PBEsol ΔSCF on r²SCAN+rVV10 geometries gives an F atom (in FN; bonded to N) of reacted NF3 (split into FN (on As and Ga) and 2 × F (on Ga)) on clean (110) surface of GaAs (adsorbed at an areal density of 0.74/nm²) (remark: not checked against measurements; other products may be lower; less sure, as electrons probably drifted into a level that the hole pulls down) a F 1s BE shift (reference: F attached to N in NF3 vapor) of -4.76 eV. r²SCAN on HSE06 geometries gives the Ga_Al-Va_Al complex in theta-aluminum oxide (#12) (net charge -2, electron spin 1/2, host Al sites with 4 bonds to O averaging 1.77 Å and 4 averaging 1.77 Å, symmetry close to C1) a net unpaired spin on all aluminum atoms combined of -0.01 electrons, a net unpaired spin on all gallium atoms combined of 0.00 electrons and a net unpaired spin on all oxygen atoms combined of 1.01 electrons. HSE06 on r²SCAN+rVV10 geometries gives 2H-WSe2 (space group P63/mmc) with Br replacing 2.08% of the Se atoms (6.7×10²⁰ cm⁻³) (non-SOC calculation, bulk layered phase, ordered array of charge-neutral dopants, undoped lattice constants from r2SCAN+rVV10) (remark: not checked against measurements; its carriers are neither clearly free nor bound) a dopant-induced VB edge shift (host-core reference) of -0.031 eV, a remaining spectral weight at the top of the valence band of 99 %, a bromine character of the valence band edge of 0.2 %, a CBM shift upon doping, with host-core alignment of -0.083 eV, a fraction of spectral weight preserved at the conduction band edge of 95 % and an atom-projected weight of Br at the conduction band edge E_C of 1.6 %. HSE06 on r²SCAN geometries gives Be_Al at the As core of the 30° Shockley partial dislocation in aluminum arsenide (#216) (Burgers vector 1/6⟨112⟩, line along ⟨110⟩, glide plane (111), core structure: glide set, with its core atoms paired along the line, one defect per 16.1 Å of line) (remark: the same calculation in r2SCAN missed its lab check in Si; includes the potential of a charged line, which depends on the cell) a defect–dislocation interaction energy at defect charge q = -1, with attraction counted as positive of 0.31 eV. binary-encounter-Bethe (BEB) theory on G0W0 levels//ωB97X-D3(BJ) gives gaseous TaF3(OH) (name: trifluoro(hydroxo)tantalum) (remark: not checked against measurements) an electron-impact TICS at 10 eV of 0.147 Å², an electron-impact TICS at 12 eV of 0.311 Å², an electron-impact TICS at 15 eV of 0.644 Å², an electron-impact TICS at 20 eV of 2.32 Å², an electron-impact TICS at 30 eV of 5.23 Å² and an electron-impact TICS at 50 eV of 8.15 Å². r2SCAN gives a free-standing [100] nanowire (d = 0.83 nm) of AlOs (#221) (wire stoichiometry Al6Os6, 12 atoms in the 1D unit cell) (remark: magnetic here, unlike the bulk, perhaps spuriously; functionals differ widely on its moments; its moments gain little, and may vanish with more k-points) a g(E_F), electronic density of states per atom at the Fermi level of 0.732 states/(eV atom). G0W0@ωB97X-D3(BJ)//ωB97X-D3(BJ) predicts that gaseous MgCl(NHtBu) (name: (tert-butylamido)chloromagnesium) has a vertical ionization energy from occupied level 1 (counted from the HOMO, degenerate levels as one) of 8.3 eV. r²SCAN+rVV10 gives the band of the bend of OH bonded to Si (mixed with the Si-O stretch of OH bonded to Si; motion of the slab's own bonds; 2 modes per cell) at the reacting site before the step O-H* + HfCl4 → O-HfCl3* + HCl on OH-terminated α-cristobalite SiO2(101) with 4.9 single Si-OH groups per nm² (lateral cell size 1.6 nm²) (remark: not checked against measurements) an absolute IR intensity A per cell (E-field perpendicular to the surface) of 2.3 km/mol. PBEsol on HSE06 geometries gives Si on Ga's site next to Si on Ga's site in zinc-blende GaP (F-43m) (charge +1, spin 1/2, about C2v symmetry, nucleus: P with 4 Ga at 2.34 to 2.36 Å, 5.9 Å from the atom with the most spin, mean of 2 alike) a net unpaired spin inside the atomic Voronoi polyhedron of 0.022 electrons. r²SCAN with half a core hole gives an O atom (neighbours Ga at 1.84 Å (which has 4 O), Ga at 1.89 Å (4 O), In at 2.20 Å (5 O); 2.44 Å from the defect) at an O vacancy (charge +2; the missing O was bonded to 3 Ga; nearest metals Ga at 2.1 Å, Ga at 2.6 Å, Ga at 2.7 Å, Ga at 3.1 Å and Ga at 3.4 Å) in amorphous In-Ga oxide (In:Ga = 1:5) (1 eV broadening, energy scale calibrated to ZnO's measured peak) (remark: not checked against measurements; a learned potential made the glass; includes a lasting rearrangement of the glass) an O K-edge absorption intensity at the top of peak 1 of 4 (as a cross section) of 1.36 Mb, an oxygen K-edge photoabsorption cross section at peak 2 of 4 of 1.03 Mb, a maximum cross-section of the 3rd of 4 peaks in the O K-edge absorption spectrum of 0.73 Mb and a σ_abs at the 4th of 4 O K-edge maxima of 0.46 Mb. TASK gives a missing Si atom near the interface of SiO2 with Si(001) (model 3) (3.4 Å on the Si side of interface 1, site bonded to 4 Si atoms) (remark: one site in one model; a nearby site is lower; a lower state of another sort isn't counted; includes a wider rearrangement of the stack; the same calculation in HSE06 missed its lab check) a (0/-1) charge transition level above the Si VBM of 0.70 eV. r²SCAN+rVV10 on rev-vdW-DF2 geometries predicts that an ordered monolayer of the thiol C11H24OS (R-SH → RS* + ½ H2, R = 11-hydroxyundecyl) on clean Ag(111) (4.63 × 10¹⁴ molecules/cm², 1 per cell) (remark: not checked against measurements; without the metal adatoms that real thiolates bind) has a per-molecule reaction energy ΔE_r (from the uncoated surface and gaseous reactant, ΔE_r < 0 favorable) of -1.83 eV. PBEsol predicts that amorphous Ti60Al15C25 (melt-quenched) (remark: some light atoms bonded to each other; a learned potential made the glass) has a characteristic distance from Al to its nearest Al neighbour of 2.72 angstrom, a typical d(Al–nearest C) of 2.73 angstrom, a typical d(Al–nearest Ti) of 2.66 angstrom, a characteristic distance from C to its nearest C neighbour of 2.96 angstrom, a typical d(C–nearest Ti) of 2.06 angstrom and a characteristic distance from Ti to its nearest Ti neighbour of 2.72 angstrom. r²SCAN with half a core hole gives an O atom (neighbours In at 2.00 Å (which has 4 O), In at 2.13 Å (6 O), In at 2.14 Å (6 O); 2.74 Å from the defect) at an O vacancy (charge +2; the missing O was bonded to 4 In; nearest metals In at 2.3 Å, In at 2.5 Å, In at 2.5 Å, In at 2.7 Å and In at 3.7 Å) in amorphous In2O3 (a-In2O3) (remark: such values missed their lab check; a learned potential made the glass) a ΔE_onset (O K-edge XAS, relative to the same atom without the defect) of -0.42 eV and a ΔE_centroid (O K-edge XAS, relative to the same atom without the defect) of 0.03 eV. r²SCAN molecular dynamics predicts that the recoil ejection of ZnCl from the surface of initially bare amorphous InGaZnO4, then modified (O replaced by 2 Cl: 0.9 per nm²) (kick along the outward normal to the group ZnCl as a whole with ligands that it shared with its neighbours, which has 2 Zn-O, 1 Zn-Cl and 1 Cl-Zn bonds to the surface and whose Zn lies 1.37 Å below the highest atom, 1.16 nm² cell at 0 K, one trajectory after a recoil of 12.04 eV) (remark: a learned potential made the glass) has a z(10.55 fs) − z(0) for ZnCl of 0.500 angstrom, a z(22.09 fs) − z(0) for ZnCl of 1.02 angstrom, a z(34.09 fs) − z(0) for ZnCl of 1.54 angstrom, a z(47.01 fs) − z(0) for ZnCl of 2.05 angstrom, a z(61.13 fs) − z(0) for ZnCl of 2.56 angstrom and a z(75.32 fs) − z(0) for ZnCl of 3.03 angstrom. rev-vdW-DF2 gives the reaction H2O2* → OOH* + H* on Rh(111) precovered with 1.9 (MeCp) per nm² (1.57 nm² cell) a stretched O-H bond length in the TS geometry (bond breaking) of 1.48 angstrom, an imaginary frequency of the transition state (magnitude, rigid slab) of 584 cm^-1, a q_ads(TS), net Bader charge of -0.37 e and a ZPE difference between transition state and initial state of -0.19 eV. LDA gives Be+Zr co-substituted AlN in the zinc blende structure (cation site fractions: Be 25%, Zr 25%) (no applied stress, one SQS realization with cell contents Al24Be12Zr12N48) (remark: not checked against measurements) an energy relative to the rock salt phase of -12.8 meV per formula unit. ωB97M-V//ωB97X-D3(BJ) predicts that gaseous SbMe2(tBu) (name: (tert-butyl)dimethylantimony) has an energy change on structural relaxation of the cation after vertical ionization of -0.47 eV. PBE0-D4//rev-vdW-DF2 gives solid C6H18AsCl2NSi2 (SMILES C[Si](C)(C)N([As](Cl)Cl)[Si](C)(C)C) (molecular solid, P-1, 2 f.u. per primitive cell) (remark: the same calculation in rev-vdW-DF2 missed its lab check on differences between like compounds; melting and decomposition are ignored) a log10 of the 25 °C saturation vapor pressure in Pa of 1.0, a log10 of the 50 °C saturation vapor pressure in Pa of 2.2, a log10 of the 100 °C saturation vapor pressure in Pa of 4.0, a log10 of the 150 °C saturation vapor pressure in Pa of 5.3 and a T_sub(P_vap = 1 Torr) of 322 K. r²SCAN+rVV10 gives one Nb adatom at the triangular-microfaceted B step of the Al(111) surface (remark: this method missed its lab check on metal adatoms; the adatom is metastable, as it's lower once it enters or rearranges the surface; the adatom is partly embedded, or the surface buckles under it) a ΔE_ads at the bottom of the step, from the free atom (negative for exothermic adsorption) of -5.098 eV. HSE06 on r²SCAN geometries predicts that an O atom (bonded to 1 Ga and 2 Zn; 3.56 Å from the defect) at interstitial H (charge +1; as a hydroxyl; nearest metals Ga at 2.3 Å, Zn at 2.3 Å, Ga at 2.6 Å, Ga at 2.7 Å and Ga at 2.8 Å) in amorphous Ga-Zn mixed oxide with a molar Ga-to-Zn ratio of 5:1 (remark: such values missed their lab check; a learned potential made the glass; includes a lasting rearrangement of the glass) has a C_Q(¹⁷O) of 4.87 MHz. ωB97M-V/C-PCM//B3LYP-D4 gives aqueous acid attack by H3O⁺ on cluster-modeled SiO2 (Si(OH)3-OSi(OH)3) with hydrolytic Si-O bond rupture (with 6 extra explicit water molecules and 1 M etchant, via an associative route other than the lowest route identified) (remark: this method missed its lab check; probably too high, as the hydronium must stay beside the bond) a ΔG‡ at 25 °C (maximum rise in G from the reactants or any prior minimum) of 94.7 kJ/mol. r2SCAN predicts that cadmium telluride (#216) (under uniaxial strain perpendicular to (110), in-plane lattice parameters fixed) has a stored elastic energy at 1.2% elongation of 1.0 meV/atom, a stored elastic energy at 3% elongation of 6.0 meV/atom, a stored elastic energy at 6% elongation of 23.0 meV/atom, a stored elastic energy at 9% elongation of 49.5 meV/atom, a stored elastic energy at 12% elongation of 83.5 meV/atom and a stored elastic energy at 15% elongation of 123.0 meV/atom. LAK on r²SCAN geometries gives a Ga atom (bonded to 3 O and 1 H; to 4 O without the defect; 1.68 Å from the defect) at an O vacancy holding one H (charge -1; as H on metal; the missing O was bonded to 2 In and 2 Ga; nearest metals Ga at 1.7 Å, Ga at 1.9 Å, In at 2.9 Å, In at 3.4 Å and In at 3.4 Å) in amorphous 3:2:1 indium-gallium-zinc oxide (remark: such values missed their lab check; a learned potential made the glass; it may ionize in a larger cell; metals trap two of the electrons, and in HSE06 such forms are almost never as stable as charge +1; includes a lasting rearrangement of the glass) a gallium-71 quadrupolar coupling C_Q of -23.4 MHz. a mean-field microkinetic model on RPBE//rev-vdW-DF2 (worse than guessing on published processes) predicts that the thermal ALD process for CoSi with Co(CH2CHCH2)(CO)3 as the first precursor and SiH2I2 as the second reactant on Co- and Si-co-terminated CoSi(100) (doses: 10 Pa for 2 s then 100 Pa for 10 s, with 5 s purges) (remark: this model missed its lab check; growth from the precursor alone may be false; the model has no sink for the precursor's carbon, so any that stays limits growth; some by-products' volatility is assumed; no growth of CoSi, with solid C favoured; that may be false, as this functional puts deposition too far uphill) has a net GPC (Si, 100 °C) of 0.012 atoms/nm². r2SCAN gives interstitial B near the interface of HfO2/SiO2 on Si(001) (model 2) (0.0 Å into the amorphous SiO2 from interface 3, the second interface of SiO2 with HfO2, bonded to 2 O at charge +3, bonded to 2 Hf + 1 O at charge -1, Fermi level at the VBM of Si, against α-rhombohedral B) (remark: one site in one model; not converged with the cell's size; its depth differs with its charge; not checked against measurements) a ΔH_f (q = +2) of 2.21 eV. RPBE on rescaled rev-vdW-DF2 geometries gives the RuAl(110) slab with one S atom substituted at the Ru site 2.1 Å below its Al/Ru-terminated surface (remark: the same calculation in rev-vdW-DF2 missed its lab check on pure metals) an E_f(S_Ru) referenced to H2S(g) − H2(g) and solid Ru of 1.39 eV and a segregation energy relative to the equivalent site 4.2 Å below the surface (negative if this site is favored) of -0.47 eV. TASK gives V_O with added N near the a-SiO2/a-InGaZnO4 interface (model 2) (2.3 Å into the a-InGaZnO4 from interface 1) (remark: one site in one model; a metastable level in HSE06; the glass itself may hold the carrier; a nearby site is lower; a lower state of another sort isn't counted; includes a wider rearrangement of the stack; an unsure charge correction; the same calculation in HSE06 missed its lab check) an E_t − E_v (+4/+3), a-InGaZnO4 of 1.53 eV. DD-PBE0 on HSE06 geometries gives the F_O-F_O complex in hafnia (#29) (charge +1, spin 1/2, on the O site with 3 Hf at a mean 2.10 Å and the O site with 3 Hf at a mean 2.10 Å, about C1 symmetry, nucleus: Hf with 5 O at 2.05 to 2.31 Å and 2 F at 2.17 to 2.31 Å, with the most spin) (remark: this charge is never the stable one; the electron may be partly the host's own) a net unpaired spin inside the atomic Voronoi polyhedron of 0.270 electrons. harmonic transition-state theory on rev-vdW-DF2 gives the reaction SiBr* → Br* + Si* on Si-terminated ZrSi2(021) (axes c < a < b) (remark: this method missed its lab check on barriers) a log10 k_f(200 °C) in s⁻¹ of 7.4, a log10 k_f(300 °C) in s⁻¹ of 8.3, a log10 k_f(400 °C) in s⁻¹ of 8.9 and a log10(k_rev/s⁻¹) at 300 °C, per site at unit coverages of 4.3. HSE06 predicts that a Si monovacancy near the interface between Al2O3 and Si(001) (interface 1: upper (001) face of Si next to Al2O3, distance into Si: 4.6 Å, site coordination: 4 Si) (remark: one site in one model; a metastable level; the defect moves or rebonds away from this site; a nearby site is lower; a lower state of another sort isn't counted; includes a wider rearrangement of the stack; not converged with the cell's size; this method missed its lab check; includes rebonding) has an E − E_v of Si for the vertical -1 → -2 transition of 1.46 eV, an E − E_v of Si for the vertical -2 → -1 transition of 0.86 eV and a mass-weighted structural difference between the equilibrium geometries in charge states -1 and -2 of 17.4 amu^½ Å. PBEsol (partly with r²SCAN force constants) + T-matrix predicts that the point defect Pt_Si in zinc-blende silicon carbide (defect charge of +2) (remark: not checked against measurements; the defect's scattering is probably a little low; a charged defect's resonance can depend on the cell's size; from a small supercell, whose images affect the defect strongly) has a lowest phonon resonance frequency (sharp or broad resonance) in the scattering phase shifts of 3.3 THz.